Calculated properties

| Formula | Symmetry | Case | Method | Remark | Isotropic ¹⁷⁷Hf hyperfine coupling a [MHz] | Axial ¹⁷⁷Hf hyperfine coupling b (A∥ = a + 2b) [MHz] |
|---|---|---|---|---|---|---|
| monoclinic hafnium(IV) oxide | - | substitutional F impurity at the O site adjacent to a substitutional Lu impurity at the Hf site, charge +1, spin 1/2, on the O site with 3 Hf at a mean 2.08 Å, about C1 symmetry, nucleus: Hf with 7 O at 2.04 to 2.24 Å, 2.15 Å from the atom with the most spin | PBEsol on HSE06 geometries | the isotropic part lacks core polarization | -11.1 | -0.46 |
| HfZrO4 | Pc | C on O's site next to Sc on Hf's site, polar orthorhombic phase, Hf and Zr in alternate (001) planes, charge +2, spin 1/2, on the O site with 1 Hf and 2 Zr at a mean 2.11 Å, about C1 symmetry, nucleus: Hf with 7 O at 2.02 to 2.30 Å and 1 C at 2.66 Å, 2.66 Å from the atom with the most spin | DFT-HSE06 | the isotropic part lacks core polarization | 7.21 | 0.38 |
| cubic Y2O3 | Ia-3 | Ca on Y's site next to Hf on Y's site, charge -1, spin 1/2, on the Y site with 6 O at a mean 2.28 Å and the Y site with 6 O at a mean 2.28 Å, about C1 symmetry, nucleus: Hf with 6 O at 2.06 to 2.20 Å, part of the defect, 3.53 Å from the atom with the most spin | r2SCAN on HSE06 geometries | hardly checked against measurements for such a metal; the isotropic part lacks core polarization | 10.6 | 0.15 |
| hafnon (hafnium(IV) silicate) | - | substitutional Cu impurity at the Hf site, charge +1, spin 2, about C1 symmetry, nucleus: Hf with 8 O at 2.07 to 2.28 Å, 3.88 Å from the atom with the most spin | r2SCAN on HSE06 geometries | hardly checked against measurements for such a metal; a lower, rearranged state exists; the isotropic part lacks core polarization | -4.49 | -0.18 |
| α-quartz silicon(IV) oxide | P3_221 | substitutional Hf impurity at the Si site adjacent to a substitutional S impurity at the O site, charge +1, spin 1/2, about C1 symmetry, nucleus: Hf with 5 O at 1.89 to 2.54 Å and 1 S at 2.74 Å, part of the defect, 2.74 Å from the atom with the most spin | DD-PBE0 on HSE06 geometries | the isotropic part lacks core polarization | -16.3 | -0.43 |